Calculated properties

[r²SCAN] Ga3MnCa3Ge2 (space group P-62m): volume = 20.8 Å³/atom
[r²SCAN] AgCu2Y2 (space group P4/mbm): states at the Fermi level = 0.85 per eV per atom